Computed values

When asymmetric Σ23 high-angle grain boundary of bcc Mo, (5 -14 3)/(-5 -13 6), 40.5°, hosting an O interstitial (number 17 of 86 candidate sites, most stable first, ranked by a machine-learned force field, solute areal density 0.66 nm⁻²) is calculated with r2SCAN (remark: not checked against measurements), the segregation energy, E<sub>seg</sub> = E(segregated) − E(most stable site in bulk Mo) is -2.12 eV.